DFT results

We ran LAK on r²SCAN geometries on an O atom (bonded to 1 In and 3 Ga; 2.42 Å from the defect) at an O vacancy (charge +2; the missing O was bonded to 3 In and 1 Ga; nearest metals In at 2.3 Å, In at 2.3 Å, Ga at 2.5 Å, In at 2.9 Å and Ga at 3.6 Å) in amorphous In-Ga oxide (In:Ga = 1:2) (remark: such values missed their lab check; a learned potential made the glass; includes a lasting rearrangement of the glass) and found that its NQCC C_Q for ¹⁷O is 2.16 MHz.

We ran HSE06 on an As vacancy in the interface region of Al₂O₃ on As-terminated GaAs(001) (3.6 Å into the GaAs from interface 1, the upper As-terminated (001) face of GaAs against Al2O3, at a site bonded to 4 Ga) (remark: one site in one model; this method missed its lab check) and found that its Fermi-contact term A_iso for Ga-69, atom of highest spin density, q = +2 is 1111.5 MHz.

When an ordered monolayer of the thiol C11H24S (R-SH → RS* + H*, R = undecyl, H* on a surface anion) on unmodified AlN (101̄0) surface (Γ = 3.24 molecules nm⁻², 1/cell) is calculated with rev-vdW-DF2 (remark: this kind of calculation missed its lab check; such tilts were far too large), the chain tilt with respect to the substrate normal is 52 °.

When the reaction O-H* + CoCp(CO)2 → O-Co(CO)2* + CpH (first ligand exchange) on hydroxylated (0001) surface of α-Al₂O₃ with a bridging OH density of 15.3 nm⁻² (1.37 nm² surface cell) is calculated with r²SCAN+rVV10 (remark: other bonds change too), the bond distance of the new Co-O bond in the product state is 1.97 angstrom.

We ran r²SCAN+rVV10 on TiO₂-ended tetragonal SrTiO₃(001) after HCl adsorption at 14.9 per nm² on the bare surface (1.21 nm² surface cell) (remark: a rebuilt layer, which a real surface needn't reach) and found that its mean atoms-in-molecules (AIM) charge by Bader partitioning for added H with O coordination number 1 is 0.61 e and its r(H-O), average bond length for added H atoms bonded to 1 O is 0.984 angstrom.

We ran optB86b-vdW on r²SCAN geometries on a Na_Pt center in PtAl₂ (platinum dialuminide) (#225) (chemical potentials bounded by the elemental phases or spontaneous vacancy formation, competing compounds not considered) (remark: not checked against measurements) and found that its defect formation energy of dissolved Na, Pt-rich chemical potentials, bulk Na reference is 4.52 eV and its defect formation energy of dissolved Na, Al-rich chemical potentials, bulk Na reference is 1.86 eV.

When an O atom (bonded to 2 In and 2 Ga at 1.89 to 2.44 Å) in amorphous In-Ga-Zn oxide (In:Ga:Zn = 3:1:1) (defect-free, quenched sample 8) is calculated with HSE06 on r²SCAN geometries (remark: such values missed their lab check; a learned potential made the glass), the NQCC C_Q for ¹⁷O is -3.28 MHz.

We ran RPBE ΔSCF on r²SCAN+rVV10 geometries on a surface Ta atom (bonded to 10 Ta, and to F of the adsorbate; level with the adsorbate-free surface's top heavy atom; one of 5 alike) beside reacted SiF4 (split into F3Si (on Ta) and F (on Ta)) on bare Ta(110) surface (0.81 nm⁻² coverage) (remark: its lab check passed, but had no case like this; other products may be lower) and found that its Ta 4f7/2 binding energy (referenced to the Fermi level, calibrated to one measured line) is 22.18 eV and its ΔEB(Ta 4f7/2) relative to the substrate line is 0.61 eV.

When ClF3 adsorbed on Si(111), with one Cl on each top Si atom (coverage 0.87 per nm², intact) is calculated with r²SCAN+rVV10 (remark: at best metastable, as a reacted form is lower in r2SCAN+rVV10), the closest-contact distance between adsorbate Cl and surface Cl atoms not bonded to each other is 3.08 angstrom and the largest change in Cl–F bond distance upon adsorption is 0.009 angstrom.

We ran optB88-vdW//rev-vdW-DF2 on the reaction Cu(hfac)2* + H* → Cu(hfac)* + Hhfac* on Al/Cu-terminated θ-CuAl2(101) (Hhfac: hexafluoroacetylacetone (enol), hfac: hexafluoroacetylacetonate) (remark: the same calculation in rev-vdW-DF2 missed its lab check; a bond is so stretched that an adsorbate may be little more than its pieces; the barrier may be far too high, as the path may not begin at the reactant's lowest pose; only an estimate, as no saddle converged) and found that its transition-state energy relative to the separately adsorbed reactants is 1.42 eV.

We ran PBEsol + harmonic transition-state theory on rescaled r²SCAN geometries and vibrations on iodine hopping between interstitial positions in TaN (tantalum nitride) (#189) (I on the N site with that atom kicked out in the ground state, along the fastest diffusion direction, [001], HI and H₂ at 1 bar each, assuming a dilute solution and no compound formation) (remark: not checked against measurements; the small cell strains the interstitial, raising its energy; the small cell strains the saddle, raising its energy; one saddle of the network is mostly a move of host atoms, with an assumed prefactor; a lower path may have been missed) and found that its log₁₀ of the permeability Φ (atoms m⁻¹ s⁻¹) at 100 °C is -197.5, its log₁₀ of the permeability Φ (atoms m⁻¹ s⁻¹) at 400 °C is -102.3 and its log₁₀ of the permeability Φ (atoms m⁻¹ s⁻¹) at 800 °C is -58.1.

When a Nᵢ center in ordered Mg₀.₅Zn₀.₅Se (#115) (ordered phase of the alloy) is calculated with r²SCAN+rVV10 with HSE06 band edges (remark: a lower state may be missing; the host's gap may be too narrow), the (1+/0) thermodynamic transition level above the valence band edge is 1.05 eV, the (1+/0) thermodynamic transition level below the conduction band edge is 1.89 eV, the (0/1-) thermodynamic transition level above the valence band edge is 1.49 eV and the (0/1-) thermodynamic transition level below the conduction band edge is 1.46 eV.